Simulation summary

1. NbPt₃S₃Se₅ in No. 156: r2SCAN+D3(BJ) volume 20.7 A^3/atom
2. Ta₈Co₂AlGa in No. 89: HISS volume 16.1 A^3/atom
3. Sc4In2GaN7 in I4mm, +1.6% uniaxial strain along [001]: r²SCAN volume 11.7 A^3/atom
4. Fr₂TeCl₆ in No. 225, +2.4% isotropic strain within the (110) plane: r²SCAN volume 35.1 A^3/atom